Computed values

Within r2SCAN+rVV10, WCl₄ (space group C2/m, No. 12) is found to have a spin magnetic moment μS on the tungsten atom of 0.00 μ_B.
monoclinic WO₂ (space group P2₁/c, No. 14) was studied in optB88-vdW, where its spin magnetic moment μS on the tungsten atom equals 0.00 μ_B.